Calculated properties

1. BaZn4La (F-43m): LAK E_form -0.19 eV atom⁻¹
2. SrBePH (P3m1): LDA (remark: doubtful: it includes the strain energy of another functional's geometry) E_form -0.84 eV atom⁻¹
3. MgMo2O4 (Fd-3m): HSE06 E_form -1.71 eV atom⁻¹
4. V2MoN3 (R32): PET-OMAD-S (machine-learned potential) E_form -1.18 eV atom⁻¹